Simulation summary

* ordered LiBaSb0.5P0.5 in P-6m2: r2SCAN+rVV10 electron density of states mass 1.2 m_e, effective density of conduction states at 300 K 3.2e+19 per cm³, distance to the next conduction band 0.32 eV, hole mass 0.47 m_e, hole density of states mass 0.74 m_e, effective density of valence states at 300 K 1.6e+19 per cm³
* LaZn3P3 in P6_3/m: DFT-r2SCAN electron density of states mass 1.1 m_e, effective density of conduction states at 300 K 3e+19 per cm³, distance to the next conduction band 0.18 eV, hole mass 0.32 m_e, hole density of states mass 0.38 m_e, effective density of valence states at 300 K 5.9e+18 per cm³
* Tl4SmY3S8 in R-3m: r2SCAN+rVV10 electron density of states mass 1.1 m_e, effective density of conduction states at 300 K 2.8e+19 per cm³, distance to the next conduction band 0.05 eV, hole mass 0.36 m_e, hole density of states mass 0.40 m_e, effective density of valence states at 300 K 6.3e+18 per cm³
* C15H13ClN2O in P2_1: r2SCAN+rVV10 electron density of states mass 6.7 m_e, effective density of conduction states at 300 K 4.3e+20 per cm³, distance to the next conduction band 0.00 eV, hole mass 7.3 m_e, hole density of states mass 8.4 m_e, effective density of valence states at 300 K 6.1e+20 per cm³
* C20H15N2OP in P-1: r2SCAN+rVV10 electron density of states mass 9.9 m_e, effective density of conduction states at 300 K 7.9e+20 per cm³, distance to the next conduction band 0.00 eV, hole mass 15 m_e, hole density of states mass 10 m_e, effective density of valence states at 300 K 7.9e+20 per cm³
* RbInAl2Br8 in R-3: r2SCAN+rVV10 electron density of states mass 0.51 m_e, effective density of conduction states at 300 K 9.1e+18 per cm³, distance to the next conduction band 0.64 eV, hole mass 3.9 m_e, hole density of states mass 10 m_e, effective density of valence states at 300 K 8e+20 per cm³
* C18H8F6N2 in P2_1/c: r2SCAN+rVV10 electron density of states mass 7.4 m_e, effective density of conduction states at 300 K 5.1e+20 per cm³, distance to the next conduction band 0.00 eV, hole mass 1.7 m_e, hole density of states mass 5.2 m_e, effective density of valence states at 300 K 3e+20 per cm³
* Rb2Al2O(PO4)2 in P-1: DFT-r2SCAN electron density of states mass 0.49 m_e, effective density of conduction states at 300 K 8.5e+18 per cm³, distance to the next conduction band 2.46 eV, hole mass 9.8 m_e, hole density of states mass 9.7 m_e, effective density of valence states at 300 K 7.6e+20 per cm³
* FrBi(CO3)2 in C2/c: DFT-r2SCAN electron density of states mass 6.7 m_e, effective density of conduction states at 300 K 4.3e+20 per cm³, distance to the next conduction band 0.08 eV, hole mass 11 m_e, hole density of states mass 11 m_e, effective density of valence states at 300 K 8.8e+20 per cm³
* Na3Li2ReO6 in C2/m: DFT-r2SCAN electron density of states mass 4.3 m_e, effective density of conduction states at 300 K 2.2e+20 per cm³, distance to the next conduction band 0.15 eV, hole mass 4.6 m_e, hole density of states mass 12 m_e, effective density of valence states at 300 K 1e+21 per cm³
* CaO in P63/mmc: DFT-r2SCAN electron density of states mass 0.45 m_e, effective density of conduction states at 300 K 7.7e+18 per cm³, distance to the next conduction band 3.04 eV, hole mass 0.98 m_e, hole density of states mass 1.5 m_e, effective density of valence states at 300 K 4.7e+19 per cm³
* MgSO3·6H2O in R3: r2SCAN+rVV10 electron density of states mass 0.90 m_e, effective density of conduction states at 300 K 2.1e+19 per cm³, distance to the next conduction band 1.21 eV, hole mass 18 m_e, hole density of states mass 13 m_e, effective density of valence states at 300 K 1.2e+21 per cm³
* Y3BiSe6 in P21/m: r2SCAN+rVV10 electron density of states mass 2.2 m_e, effective density of conduction states at 300 K 8.1e+19 per cm³, distance to the next conduction band 0.05 eV, hole mass 1.2 m_e, hole density of states mass 1.7 m_e, effective density of valence states at 300 K 5.7e+19 per cm³
* β-quartz germanium dioxide: DFT-r2SCAN electron density of states mass 0.40 m_e, effective density of conduction states at 300 K 6.3e+18 per cm³, distance to the next conduction band 4.13 eV, hole mass 6.5 m_e, hole density of states mass 14 m_e, effective density of valence states at 300 K 1.3e+21 per cm³
* CsBiCr2O8 in C2/m: DFT-r2SCAN electron density of states mass 2.5 m_e, effective density of conduction states at 300 K 9.7e+19 per cm³, distance to the next conduction band 0.35 eV, hole mass 4.0 m_e, hole density of states mass 5.5 m_e, effective density of valence states at 300 K 3.2e+20 per cm³
* Pt2SeS in P-4m2: DFT-r2SCAN electron density of states mass 0.83 m_e, effective density of conduction states at 300 K 1.9e+19 per cm³, distance to the next conduction band 1.38 eV, hole mass 0.88 m_e, hole density of states mass 4.3 m_e, effective density of valence states at 300 K 2.2e+20 per cm³
* La3Ti2TaO11 in Pmc2_1: DFT-r2SCAN electron density of states mass 2.4 m_e, effective density of conduction states at 300 K 9.1e+19 per cm³, distance to the next conduction band 0.03 eV, hole mass 4.5 m_e, hole density of states mass 9.8 m_e, effective density of valence states at 300 K 7.7e+20 per cm³
* double perovskite Sr2ScTaO6 in P2_1/c: DFT-r2SCAN electron density of states mass 1.3 m_e, effective density of conduction states at 300 K 3.5e+19 per cm³, distance to the next conduction band 0.00 eV, hole mass 3.6 m_e, hole density of states mass 9.8 m_e, effective density of valence states at 300 K 7.7e+20 per cm³
* K2H(BH4) in Imm2: DFT-r2SCAN electron density of states mass 1.5 m_e, effective density of conduction states at 300 K 4.5e+19 per cm³, distance to the next conduction band 0.51 eV, hole mass 3.6 m_e, hole density of states mass 6.8 m_e, effective density of valence states at 300 K 4.5e+20 per cm³
* MgMn4O8 in C2/m: r2SCAN+U electron density of states mass 3.8 m_e, effective density of conduction states at 300 K 1.8e+20 per cm³, distance to the next conduction band of its spin 0.38 eV, hole mass 3.3 m_e, hole density of states mass 3.5 m_e, effective density of valence states at 300 K 1.7e+20 per cm³
* Zn2Pt3O8 in C2/m: DFT-r2SCAN electron density of states mass 2.4 m_e, effective density of conduction states at 300 K 9.4e+19 per cm³, distance to the next conduction band 0.67 eV, hole mass 1.7 m_e, hole density of states mass 1.9 m_e, effective density of valence states at 300 K 6.7e+19 per cm³
* ordered Rb0.5K0.5TlBr2 in P2/m: r2SCAN+rVV10 electron density of states mass 0.46 m_e, effective density of conduction states at 300 K 7.7e+18 per cm³, distance to the next conduction band 0.59 eV, hole mass 2.9 m_e, hole density of states mass 4.3 m_e, effective density of valence states at 300 K 2.3e+20 per cm³
* RbAg2BiCl6 in R3: r2SCAN+rVV10 electron density of states mass 2.0 m_e, effective density of conduction states at 300 K 7.1e+19 per cm³, distance to the next conduction band 0.43 eV, hole mass 1.6 m_e, hole density of states mass 6.3 m_e, effective density of valence states at 300 K 3.9e+20 per cm³
* SmCrO3 in Pnma: r2SCAN+U electron density of states mass 4.1 m_e, effective density of conduction states at 300 K 2.1e+20 per cm³, distance to the next conduction band of its spin 0.00 eV, hole mass 3.8 m_e, hole density of states mass 7.1 m_e, effective density of valence states at 300 K 4.7e+20 per cm³